With r2SCAN+rVV10//rev-vdW-DF2, we obtain for Pt(CH3)2(CO)2 adsorbed on Si-terminated PtSi(011) (axes b < a < c) precovered with 5.7 I per nm² (1.58 nm² cell) (remark: a rough estimate, and no saddle) an energy to press the molecule through the layer, relative to the gas of 0.99 eV.

Calculations on Ni(Me-amd)2 adsorbed on Al/Ni-terminated NiAl(110) precovered with 5.5 C2H5 per nm² (1.64 nm² cell, Me-amd: N,N'-dimethylacetamidinate) with rev-vdW-DF2 (remark: a rough estimate, and no saddle) yield an energy to press the molecule through the layer, relative to the gas of 1.09 eV.

With rev-vdW-DF2, we obtain for MoCl5* on Mo3Si(110) (Si-terminated) with 7.4 Cl per nm² pre-adsorbed (1.35 nm² of surface per periodic cell) (remark: a rough estimate, and no saddle; the path's top lies elsewhere) an energy to press the molecule through the layer, relative to the gas of 1.40 eV.

With optB88-vdW//rev-vdW-DF2, we obtain for Ir(CH2CHCH2)3 on the (211) surface of iridium precovered with 7.7 NH species per nm² (1.82 nm² of surface per periodic cell) (remark: a rough estimate, and no saddle) an energy to press the molecule through the layer, relative to the gas of 0.06 eV.

With optB88-vdW//rev-vdW-DF2, we obtain for Ti(N(CH3)2)2Cl2 adsorbed on Al-terminated γ-TiAl(110) precovered with 3.7 N(CH3)2 per nm² (1.37 nm² of surface per periodic cell) (remark: a rough estimate, and no saddle) an energy to press the molecule through the layer, relative to the gas of 0.49 eV.